Ti2Cd in I4/mmm, on the lattice of Ti2Ir / PBEsol (remark: without LO-TO splitting) / top zone-centre optical mode 340 cm-1